At the DFT (LDA) level, tetragonal molybdenum monoboride shows a cell length a of 3.085 Å, a cell length c of 16.80 Å, a crystallographic density Dx of 8.870 g/cm³, a mean nearest-neighbour distance of 2.069 Å and a shortest interatomic distance of 1.847 Å. Experimentally, it has a = 3.11, c = 16.97 Å (α, MoB type) and a density of 8.77 g/cm³ (α, tetragonal, theoretical density).
According to DFT-PBE, Sc substituting for Zr in monoclinic ZrO2 [P21/c] (1 in 8) has a cell length a of 5.224 Å, a b of 5.226 Å, a cell length c of 5.352 Å, an average distance from the impurity site to the 7 nearest atoms of 2.198 Å and a relative change in volume per atom of -0.261 %.
According to DFT-r2SCAN, Zr_Hf in AlTi2Hf2N3 [No. 194] (8.33% Zr substitution) has a cell length a of 3.104 Å, a cell length c of 23.98 Å, an average distance from the impurity site to the 6 nearest atoms of 2.266 Å and a relative change in volume per atom of 0.213 %.
At the DFT-PBE level, Nb_Zr in ZrHfSrBaO6 [No. 82] (substitution level 1/4) shows a cell length a of 5.857 Å, a cell length c of 8.386 Å, an average distance from the impurity site to the 6 nearest atoms of 2.056 Å and a relative change in volume per atom of -0.732 %.